Au2GaTe3 [Cc] was studied in r2SCAN, where its separation of the closest pair of atoms equals 2.633 Å.